Calculated properties

crystal & symmetry & system & method & result \\
\hline
Ga₂MgGeN₄ & I4̄ & - & PET-MAD-S 1.6 (machine-learned potential) & minimum optical phonon frequency ω_min at the Γ point (imaginary modes negative) 209.8 1/cm \\
Pt₃Ir₅ & P4/mmm & on the lattice of Ir5Rh3 & SevenNet-l3i5 (machine-learned potential) & minimum optical phonon frequency ω_min at the Γ point (imaginary modes negative) 47.63 1/cm \\
Al₃BP₃As & Pmm2 & - & MACE-MPA-0 (machine-learned potential) & minimum optical phonon frequency ω_min at the Γ point (imaginary modes negative) 91.97 1/cm \\
GeAlSbSe & P3m1 & - & r2SCAN+D3(BJ) & minimum optical phonon frequency ω_min at the Γ point (imaginary modes negative) 55.55 1/cm \\
AlZnRh₂ & P4/mmm & - & vdW-DF2 & minimum optical phonon frequency ω_min at the Γ point (imaginary modes negative) 125.2 1/cm \\
Ag₂Rb₂SeTe & P6̄m2 & - & DFT (PBEsol) & minimum optical phonon frequency ω_min at the Γ point (imaginary modes negative) 38.46 1/cm \\
chalcopyrite MgSiAs₂ & - & +0.8% biaxial strain in the (100) plane & DFT (PBEsol) & minimum optical phonon frequency ω_min at the Γ point (imaginary modes negative) 71.29 1/cm; average κ_L at room temperature 12.30 W/(m·K); in-plane (⊥ c) lattice thermal conductivity at room temperature 12.40 W/(m·K); lattice thermal conductivity parallel to c (300 K) 12.11 W/(m·K); Tr(κ_L)/3 at room temperature with zero isotopic mass variance 12.43 W/(m·K) \\
LaRu2Si2N & I4/mmm & -3% uniaxial strain along [110] & PET-OMat-S (machine-learned potential) & minimum optical phonon frequency ω_min at the Γ point (imaginary modes negative) 78.09 1/cm \\
MoP & P6₃/mmc & - & DFT (PBEsol) & minimum optical phonon frequency ω_min at the Γ point (imaginary modes negative) 122.5 1/cm \\
In₃Si₂Bi₂ & C2/m & - & DFT (PBEsol) & minimum optical phonon frequency ω_min at the Γ point (imaginary modes negative) 24.11 1/cm \\
Y2AuZn & P4/mmm & - & DFT (PBEsol) & minimum optical phonon frequency ω_min at the Γ point (imaginary modes negative) 76.78 1/cm \\
trigonal BaSi₂ & - & -2.4% uniaxial strain along [0001] & HSE06 hybrid DFT & minimum optical phonon frequency ω_min at the Γ point (imaginary modes negative) 147.4 1/cm \\
Ba2N2Cl & C2/c & - & DFT (PBEsol) & minimum optical phonon frequency ω_min at the Γ point (imaginary modes negative) 66.02 1/cm \\
K₃CsFr₂Cl₆ & C2/m & - & PET-MAD-S 1.6+D3(BJ) (machine-learned potential) & minimum optical phonon frequency ω_min at the Γ point (imaginary modes negative) 39.09 1/cm \\
LiVF6 & C2/m & - & r2SCAN+D3(BJ) & minimum optical phonon frequency ω_min at the Γ point (imaginary modes negative) -44.34 1/cm; orientationally averaged electronic relative permittivity ε_r,∞ 2.481; direction-averaged n(0) 1.575 \\
4Hb-TaS₂ & P6₃/mmc & +0.5% biaxial strain in the (0001) plane & HSE06+D3(BJ) & minimum optical phonon frequency ω_min at the Γ point (imaginary modes negative) 25.98 1/cm \\